| formula | symmetry | method | formation enthalpy [eV atom⁻¹] |
|---|---|---|---|
| ScTaO4 (scandium tantalate) | Cmmm | DFT (r2SCAN) | -3.46 |